disordered RuO2 layer on Ru(0001), with 3.8 OH per nm² (a model of ruthenium's native oxide), reaction SiMe3(NMe2) → SiC5H15N(H)* (in which the surface's O-H bond parts, with what it took from the surface in brackets; SiMe3(NMe2) = (dimethylamino)trimethylsilane), 1.57 nm² cell by optB88-vdW//r2SCAN+rVV10 (remark: not checked against measurements; its electronic state is in doubt; one patch of a glass that a learned potential made) => reaction energy to the adsorbed products, relative to the separated reactants -1.60 eV
(CH₃)₂NNH₂(a) → N(CH₃)₂(a) + NH₂(a) on the molybdenum (110) surface by RPBE//rev-vdW-DF2 (remark: not checked against measurements) => ΔEr (each adsorbed species calculated separately) -2.22 eV
the reaction HI* → H* + I* on N/Ti-terminated TiN(100) by rev-vdW-DF2 (remark: not checked against measurements) => ΔEr (each adsorbed species calculated separately) -1.23 eV
bond scission of adsorbed NHNH that gives NHN* and H* on iridium (111) by r2SCAN+rVV10//rev-vdW-DF2 (remark: not checked against measurements) => ΔEr (each adsorbed species calculated separately) -0.12 eV
reaction Ir(CH3C(O)CHC(CH2)O)(acac)2* → Ir(acac)2* + CH3C(O)CHC(CH2)O* on Si-terminated IrSi(011) (axes b < a < c), acac: acetylacetonate by rev-vdW-DF2 (remark: this method puts whole depositions too far uphill) => ΔEr (each adsorbed species calculated separately) -2.27 eV
methylated amorphous SiO₂ with 2.8 × 10¹⁴ Si-CH₃/cm² and 1.4 × 10¹⁴ OH/cm² (SiOCH model), reaction O-H* + HfCpCl3 → O-HfCl3* + CpH (HfCpCl3 = trichloro(cyclopentadienyl)hafnium), slab cell with a surface area of 1.45 nm² by r2SCAN+rVV10 (remark: not checked against measurements; one patch of a glass that a learned potential made; the slab may have a lower form) => reaction energy to the adsorbed products, relative to the separated reactants -0.74 eV, energy of the separated products relative to the separated reactants -0.07 eV, ΔEr for non-interacting reactants going to non-interacting products, with the surface annealed -0.17 eV, ΔE_des (gaseous product) 0.67 eV
Ru(0001), with a quarter layer of O in hcp hollows (2×2), reaction Ru(tmm)(CO)3 → C7H5O3Ru* + H* (by C-H scission, on the surface's metal atoms; Ru(tmm)(CO)3 = tricarbonyl(trimethylenemethane)ruthenium), 1.01 nm² cell by optB88-vdW//r2SCAN+rVV10 (remark: not checked against measurements) => reaction energy to the adsorbed products relative to the separated reactants (annealed surface) -1.79 eV
the reaction Al(CH3CH(CH2)CH3)2* + ScI3* → Al(CH3CH(CH2)CH3)2I* + ScI2* on Al/Sc-terminated Al3Sc(111) by rev-vdW-DF2 (remark: this method puts whole depositions too far uphill; an adsorbate has partly split) => ΔEr (each adsorbed species calculated separately) 0.84 eV
clean α-Al₂O₃(0001), etch step *AlCl2 + HCl(g) → *AlCl2-Cl + H (on 1 O) (HCl splitting its H-Cl bond; once the site has reacted with 2 HCl), A = 1.37 nm² per surface cell by HSE06-D3(BJ)//r2SCAN+rVV10 (remark: not checked against measurements; other bonds change too) => reaction energy with the separated reactants as the zero of energy -2.66 eV
the reaction cyclo[C(CH3)(SiCl3)CHCHCHCH]* → (MeCp)* + SiCl3* on Si-terminated PtSi(011) (axes b < a < c) by r2SCAN+rVV10//rev-vdW-DF2 (remark: not checked against measurements) => ΔEr (each adsorbed species calculated separately) -0.66 eV
the reaction CH2N* → CH2* + N* on Rh(111) by rev-vdW-DF2 (remark: not checked against measurements) => ΔEr (each adsorbed species calculated separately) 0.00 eV
Si(111) covered by 1 ML H (one per top Si atom), etch step (*Si)SiI3 + I(g) → *Si• + SiI4(g) (I• breaking the last Si-Si back bond), A = 1.15 nm² per surface cell by HSE06-D3(BJ)//r2SCAN+rVV10 with a ωB97M-V cluster correction (remark: not checked against measurements; its electronic state is in doubt; without the halogen atom's spin-orbit coupling) => ΔE from separated reactants to adsorbed products, prior to desorption -0.52 eV
the reaction HCl* → Cl* + H* on Si-terminated C54-TiSi2(111) precovered with 8.8 Si per nm², 1.36 nm² cell by rev-vdW-DF2 (remark: not checked against measurements) => ΔEr (each adsorbed species calculated separately) -0.95 eV
H-covered GaN(0001), with one Si atom in the nearest like top site that isn't bonded to the site, reaction H* + H* → H2(g) (recombinative desorption) at two neighbouring top atoms (Ga-H and Ga-H), H on three top atoms in four, 1.05 nm² cell by RPBE//r2SCAN+rVV10 (remark: not checked against measurements) => energy change of reaction up to the adsorbed products 1.74 eV
a-MoO₃ surface (4.1 OH nm⁻²) representing the native oxide of molybdenum, reaction C4H9S* → C4H8 + SH* at a full inhibitor layer of butanethiol (bound by BuSH + OH* → C4H9S* + H2O; 4.1 per nm²), slab cell with a surface area of 1.46 nm² by r2SCAN+rVV10 (remark: this method missed its lab check on layers' densities and losses; may be too low, as electrons probably enter the slab's coarsely sampled conduction band; one patch of a glass that a learned potential made) => reaction energy to the adsorbed products 1.03 eV, energy of reaction to the separated products 1.64 eV, ΔE_des (gaseous product) 0.61 eV
Co(0001) with 7.1 Cl/nm² on the terrace, etch step *CoCl + *Cl → CoCl2(g) (the Co is an adatom, and takes Cl from the terrace), A = 0.84 nm² per surface cell by r2SCAN+rVV10 (remark: not checked against measurements; the product is barely a minimum) => ΔE to the adsorbed final state, prior to desorption 0.05 eV
unpassivated, adsorbate-free Si(001) surface, 2×1, reaction GeCl2(g) → GeCl2* (addition to dangling bonds; the Ge atom bridges the two sites) at neighbouring atoms of two dimers in one row (bare Ge and bare Ge), lateral cell area of 2.36 nm² by RPBE//r2SCAN+rVV10 (remark: not checked against measurements; a state with two lone dangling bonds may have a lower, spin-polarized form) => reaction energy with the separated reactants as the zero of energy, to the product -0.46 eV
surface reaction Ti(CH₃)Cl₃(a) → TiCl₃(a) + CH₃(a) over Al-terminated TiAl(110) (γ phase) by rev-vdW-DF2 (remark: this method puts whole depositions too far uphill) => ΔEr (each adsorbed species calculated separately) 0.44 eV
reaction H2* → 2 H* on Si-terminated CoSi2(111) precovered with 13.5 Si per nm², lateral cell area: 1.12 nm² by optB88-vdW//rev-vdW-DF2 (remark: not checked against measurements) => ΔEr (each adsorbed species calculated separately) -0.72 eV
CH₃CH(CH₂)NC(CH₃)NC(CH₂)CH₂(a) → CH₃C(N)NC(CH₂)CH₂(a) + CH₃CHCH₂(a) on the copper (111) surface by rev-vdW-DF2 (remark: not checked against measurements) => ΔEr (each adsorbed species calculated separately) 0.55 eV
reaction W((CH3)3CN)2(N(CH3)2)2* + O* → W((CH3)3CN)2(CH3NCH2)(N(CH3)2)* + OH* on W(110) by optB88-vdW//rev-vdW-DF2 (remark: this method puts whole depositions too far uphill) => ΔEr (each adsorbed species calculated separately) 0.35 eV
a-SiN:H with 20 at.% H (Si₄₄N₆₂H₂₆ model), reaction Si-H + NH3 → Si-NH2 + H2 of one molecule with one Si-H bond, single representative site, d(Si–H) = 1.46 Å, attacked Si coordination: 1 H + 3 N, leaving H coordination: 1 Si by r2SCAN+rVV10 (remark: this method missed its lab check on reaction energies; the glass is a bond-switching model) => overall reaction energy from the separated molecule and glass to the reacted glass and gaseous by-product (negative if exothermic) -0.44 eV
loss of one H atom from adsorbed Ti(CH₃) to the surface, forming Ti(CH₂)* and H*, on Al-terminated Al₃Ti(110) by r2SCAN+rVV10//rev-vdW-DF2 (remark: this method puts whole depositions too far uphill; the program warned about an electronic state) => ΔEr (each adsorbed species calculated separately) 0.23 eV
surface decomposition of SiBrI₂* to SiBrI* + I* on the Si termination of tetragonal-phase MoSi₂(112) by r2SCAN+rVV10//rev-vdW-DF2 (remark: not checked against measurements) => ΔEr (each adsorbed species calculated separately) -0.53 eV